DFT results

According to RPBE//r2SCAN+rVV10, the etch step (*Si)2(*SiCl)GeCl → the surface without it + GeCl2(g) (GeCl2 leaving, with its neighbour's Cl; Ge in place of the reacting Si atom) on Si(100)-(2×1):Cl with one Cl on each dimer atom (surface area of 1.18 nm² per cell) (remark: r2SCAN+rVV10 missed its lab check on barriers; a spin crossing wasn't calculated; for the first to leave a perfect terrace; the products lie above the transition state; the saddle covers only part of the step) has an energy barrier of 3.50 eV.

At the rev-vdW-DF2//r2SCAN+rVV10 level, the reaction O-H* + Si(OH)(OtBu)3 → O-Si(OH)(OtBu)2* + tBuOH (Si(OH)(OtBu)3 = tris(tert-butoxy)(hydroxy)silane) on methylated a-SiO2 (SiOCH model) with 2.8 Si-CH3 and 1.4 OH per nm² (A = 1.45 nm² per cell) (remark: r2SCAN+rVV10 missed its lab check on barriers; one patch of a glass that a learned potential made; the slab may have a lower form) shows an activation barrier from the adsorbed state of 1.15 eV and a transition-state level, with the zero of energy at the separated reactants of 0.16 eV.